When an O atom (bonded to 3 Ga at 1.86 to 1.90 Å) in a-GaZnO (Ga:Zn = 5:1) (sample 8, generated by quenching, no defect introduced) is calculated with r²SCAN with semicore states (remark: such values missed their lab check; a learned potential made the glass), the nuclear quadrupole coupling constant C_Q of ¹⁷O is 5.73 MHz.